Within ωB97M-V/SMD//B3LYP-D4, aqueous Ti-O scission with H3PO4 as the etching species (TiF3-OTi(OH)3 cluster for TiO2) (3 additional explicit water molecules, 1 M etchant, pathway in which the metal first binds the incoming group) (remark: this method missed its lab check; includes the metal's uptake of water; the metal may hold too few waters; forms with a further bridge, which can be much lower, were left out) is found to have an electronic energy of the reactant complex relative to the isolated reactants of -89.2 kJ mol⁻¹, an electronic energy change from the isolated reactants to the first TS (titanium–oxygen bond formation and hydrogen transfer) of -78.1 kJ mol⁻¹, a ΔEel(INT1, bond intact, new non-aqua ligand on the metal) vs. separated reactants of -111.5 kJ mol⁻¹, an Eel(TS2, H transfer) − Eel(separated reactants) of -94.6 kJ mol⁻¹, an electronic energy of the second intermediate (bond intact, new non-water ligand on the metal) relative to separated reactants of -109.8 kJ mol⁻¹ and an E_elec(TS3, Ti–O cleavage) − ΣE_elec(isolated reactants) of -69.2 kJ mol⁻¹. The reaction Si-H + NH3 → Si-NH2 + H2 of one molecule with one Si-H bond in a-SiCN:H with 39 at.% H (modeled as Si36N22C28H54) (cleavage of one typical 1.49 Å bond between the attacked Si (bonded to 1 H, 3 C) and H (bonded to 1 Si)) was studied in r2SCAN+rVV10 (remark: this method missed its lab check on reaction energies; the glass is a bond-switching model), where its reaction Gibbs energy including by-product desorption to the gas phase at 25 °C and 1 bar of each gas equals -0.53 eV, its reaction Gibbs energy including by-product desorption to the gas phase at 400 °C and 1 bar of each gas equals -0.46 eV and its reaction Gibbs energy including by-product desorption to the gas phase at 900 °C and 1 bar of each gas equals -0.42 eV. Within r2SCAN+rVV10 with HSE06 band edges, Ti on W's site in 2H-WSe2 (P63/mmc) (remark: such peaks were too low in GaN; this method missed its lab check on levels) is found to have a luminescence peak if a centre of charge -2 captures a hole radiatively of 0.80 eV. Within a collision-limit estimate on ωB97M-V//PBE0-D3(BJ), the gas-phase reaction Y(NEt2)3 → Y(NEt2)2 + NEt2 (remark: not checked against measurements) is found to have a log10 of an upper bound on the high-pressure rate constant in s⁻¹ at 200 °C of -19.7, a log10 of an upper bound on the high-pressure rate constant in s⁻¹ at 300 °C of -12.6 and a log10 of an upper bound on the high-pressure rate constant in s⁻¹ at 400 °C of -7.6. An O atom (bonded to 1 In and 3 Zn; 2.67 Å from the defect) at interstitial H (charge -1; as H on metal; nearest metals Zn at 1.8 Å, In at 1.9 Å, Ga at 2.7 Å, In at 3.2 Å and Ga at 3.2 Å) in amorphous oxide with a metal composition of In:Ga:Zn = 1:3:2 was studied in r²SCAN (remark: such values missed their lab check; a learned potential made the glass; usually not the lowest form at this charge), where its ¹⁷O C_Q equals -2.43 MHz and its ηQ equals 0.19. Within ωB97X-D3(BJ), gaseous Mo(C2H4)(CO)3⁻ (doublet, anion of: tricarbonyl(ethylene)molybdenum) is found to have a ZPVE of 2.066 eV. Within r2SCAN + transition-state theory with r2SCAN vibrations, a vacant Al site in AlNi (Pm-3m) (remark: this method missed its lab check on diffusion in compounds; its lowest form is Ni vacancy plus Ni on Al's site) is found to have a log10(D_defect / cm² s⁻¹) at 300 °C of -19.9. the transition state of the gas-phase reaction MoOF4 + Si(NH2)4 → MoO(NHSi(NH2)3)F3 + HF (singlet path; second reactant: a molecular model of an amino group; surface modeled: silicon nitride) was studied in ωB97X-D3(BJ), where its absolute frequency of the imaginary mode equals 574 1/cm and its Hirshfeld fragment charge (first reactant) equals -0.11 e. Within harmonic transition-state theory on RPBE//rev-vdW-DF2, the formation of CH2* and an adsorbed hydrogen atom from CH3* on silicon-terminated C49-type TiSi2(021) (Miller indices for a < c < b) is found to have a log10 of the rate constant of the forward reaction in s⁻¹ at 200 °C of 3.4, a log10 of the rate constant of the forward reaction in s⁻¹ at 300 °C of 5.1, a log10 of the rate constant of the forward reaction in s⁻¹ at 400 °C of 6.2 and a log10(k_rev/s⁻¹) at 300 °C, per site at unit coverages of 8.7. Within r2SCAN ΔSCF on r2SCAN+rVV10 geometries, a Cl atom (in Cl3Hf; bonded to Hf, and to In of the surface) of the adsorbed product of the step HfCl4 → HfCl3* + Cl* on bare (111) slab of bixbyite-phase In2O3 (adsorbate coverage of 0.56 per nm²) (remark: its lab check passed, but had no case like this; the product may have lower forms) is found to have a BE(Cl 2p3/2) relative to E_vac of the surface prior to adsorption (single-line experimental calibration) of 203.57 eV. Within r2SCAN+rVV10, an unsupported (111) nanosheet comprising 5 cationic layers of m-Hf0.5Zr0.5O2 (P21/c) (cations ordered in alternating Hf and Zr planes, 3 HCl per surface, in-plane cell area 49 Å²) (remark: not checked against measurements; sensitive to the arrangement of H) is found to have an average bond length of 4-fold coordinated O at the surface with the lower vacuum level of 2.17 angstrom, a mean net Bader charge of O with 4 nearest-neighbor cations at the face with the lower E_vac of -1.33 e, a ⟨d(OH–cation)⟩ for OH shared by 2 cations (lower-vacuum-level surface) of 2.18 angstrom, a mean QTAIM charge of OH bonded to 2 cations at the surface with the lower vacuum energy level of -0.69 e, an average bond length of 1-fold cation-coordinated H2O at the termination with the lower vacuum level of 2.19 angstrom and a mean q_Bader of H2O bound to 1 cation (face with lower E_vac) of 0.03 e. wurtzite AlN with 16.7% Ca and 16.7% Si on the cation sublattice ((0001) monodomain film, in-plane biaxial strain -1%, a single quasi-random Al32Ca8Si8N48 configuration) was studied in r²SCAN (remark: not checked against measurements; functionals disagree widely), where its piezoelectric coefficient e33 equals 0.56 C m⁻².